First-principles data

Q: What does SevenNet-0 (machine-learned potential) give for Sn2AsP (space group P4/mmm)?
A: The alloy formation enthalpy from the Fm-3m parent compounds SnP and SnAs is 25.63 meV per atom.